Calculated properties

According to r²SCAN+rVV10, the Nb$_{2}$Mo$_{2}$Mn$_{8}$InAlSn$_{2}$(110) surface (P4/mmm) has a surface energy γ of 1.78 J/m^2. At the r²SCAN+rVV10 level, BiTeS$_{4}$ (P1) shows a V/N of 27.1 Å³ per atom. According to r²SCAN+U, NiMnO$_{3}$ (Pnna) has a formation energy of -1.54 eV/atom. At the HSE06 level, Sc$_{3}$VO$_{6}$ (R$\bar{3}$) shows a computed direct gap E$_{g}$^dir of 2.96 eV, a ρ of 4.09 g/cc and an E$_{compound}$ − E$_{competing}$ phases of -1 meV atom⁻¹. According to r²SCAN, Li$_{3}$CoFeS$_{4}$ (Cm) has a shear modulus of elasticity of 18 GPa and a tensile modulus of 47 GPa. At the r²SCAN level, Mn$_{2}$Au$_{3}$Si (P2$_{1}$/m) shows a largest local moment of 4.14 Bohr magnetons, a magnetisation μ$_{0M}$ of 0.97 T, an absolute DOS spin polarization at E$_{F}$ of 1 % and an energy of the lowest non-ferromagnetic order relative to the ferromagnetic state of 42 meV per magnetic atom. According to r²SCAN, Fe$_{32}$AsSe$_{8}$S$_{23}$ (Cm) has a formation energy of -0.49 eV/atom. At the PBEsol+DMFT at 1200 K with a fixed double counting, paramagnetic level, Ti2MnIn (P4/mmm) (double counting: fixed, bands: pbesol, kelvin: 1200) shows a computed paramagnetic-phase band gap from dynamical mean-field theory of 0.0 eV, a DMFT mass enhancement of 1.28, a DMFT Sommerfeld coefficient C$_{el}$/T per formula unit of 7.2 mJ/(mol K²), a DMFT long-time local moment along one axis in the paramagnetic state, maximum over sites of 0.72 Bohr magnetons and a largest single-axis instantaneous local moment from dynamical mean-field theory of 1.98 Bohr magnetons. According to HSE06, Rb$_{3}$RhO$_{2}$ (P4$_{1}$2$_{1}$2) has a computed energy band gap of 3.05 eV. At the r²SCAN level, Sr$_{2}$ZnSiS$_{5}$ (P2$_{1}$/c) shows a V/N of 23.7 Å³ per atom. At the HSE06 level, TmHf$_{3}$O$_{3}$N$_{3}$ (I2$_{1}$3) (remark: 4f levels left out) shows a computed energy band gap of 3.85 eV. According to r²SCAN, Sc2NiCu (Pm-3m) has a shear modulus of elasticity of 42 GPa and a tensile modulus of 111 GPa. According to r²SCAN, LiTaO2 (R3m) has a computed energy band gap of 2.14 eV. At the r²SCAN+U level, weberite-type Ag2NiCrF7 (Imma) shows a ρ of 5.32 g/cc and an E$_{compound}$ − E$_{competing}$ phases of 9 meV atom⁻¹. At the PBEsol level, the V$_{6}$InSn(201) surface (Pm$\bar{3}$) shows a surface energy γ of 2.08 J/m^2. According to r²SCAN+rVV10, La$_{2}$FeS$_{4}$ (I$\bar{4}$m2) has a computed energy band gap of 0.00 eV. According to r²SCAN+rVV10, TiSn$_{2}$As$_{4}$ (P$\bar{3}$m1) has a V/N of 24.8 Å³ per atom. According to optB86b-vdW, Co$_{2}$RhZn$_{2}$ (I4/mmm) has a ρ of 9.46 g/cc, an E$_{compound}$ − E$_{competing}$ phases of 91 meV atom⁻¹ and a D(E$_{F}$) of 0.65 per eV per atom. According to r²SCAN, Fe$_{6}$Pd (Cmmm) has a total magnetic moment per atom of 2.45 μB/atom. At the r²SCAN+U+rVV10 level, Sn$_{2}$Sb$_{2}$O$_{6}$(C$_{2}$O$_{4}$) (C2/m) shows a V/N of 14.9 Å³ per atom. According to HSE06, S (P3221) has a computed energy band gap of 3.01 eV. As measured, S (orthorhombic, Fddd) has a band gap of 2.6 eV. At the PET-MAD, harmonic, on a structure that the potential relaxed and DFT didn't level, In3AsS6 (P-1) shows a frequency of the softest zone-centre optic mode with a machine-learning interatomic potential (negative when imaginary) of 42 cm-1, a highest zone-centre mode wavenumber from an ML force field neglecting LO/TO splitting of 342 cm-1, a lowest phonon frequency at cell-doubling wavevectors from a machine-learning potential (negative if imaginary) of 12 cm-1, a largest imaginary phonon frequency from a machine-learning potential (given as negative, 0 if none) of 0 cm-1, a highest phonon wavenumber calculated with a machine-learning force field of 342 cm-1 and a mean phonon frequency ⟨ω⟩ (MLIP) of 181 cm-1. According to r²SCAN+rVV10, In2Hf2(Se2)(P2Se6)Se4 (P-1) has a formation energy of -0.72 eV/atom. At the r²SCAN level, NiTi2NbN4 (Cm) shows a formation energy of -1.24 eV/atom. According to r²SCAN+rVV10, Ag$_{3}$AlP$_{2}$ (P1) has a formation energy of -0.18 eV/atom. At the r²SCAN+U level, BaCoInO$_{4}$ (P2$_{1}$/c) shows a largest local moment of 2.83 Bohr magnetons and a magnetisation μ$_{0M}$ of 0.00 T. At the HSE06 level, B$_{3}$AsO$_{6}$ (R3) shows a computed direct gap E$_{g}$^dir of 7.01 eV. At the r²SCAN+U level, YCuFeO4 (P2/m) shows a total magnetic moment per atom of 0.00 μB/atom. According to r²SCAN, Mn$_{4}$N$_{3}$ (Pm$\bar{3}$m) has a ρ of 6.13 g/cc, an E$_{compound}$ − E$_{competing}$ phases of 55 meV atom⁻¹, an E$_{coh}$ per atom of 4.43 eV/atom and a D(E$_{F}$) of 0.36 per eV per atom. At the r²SCAN level, Mo$_{3}$CrC$_{3}$ (Pmmn) shows a V/N of 10.7 Å³ per atom. According to r²SCAN+rVV10, La$_{2}$Mo$_{2}$Te$_{5}$ (C2/m) has a formation energy of -1.12 eV/atom. According to r²SCAN+DMFT at 600 K with a fixed double counting, ZrCo$_{4}$Rh$_{5}$ (P4/m) (double counting: fixed, bands: r2scan, kelvin: 600) has a relative DMFT spectral weight of the magnetic ions at the poorer gap edge (taken as 0 for no gap or a gap set by a wide band) of 0.00 %.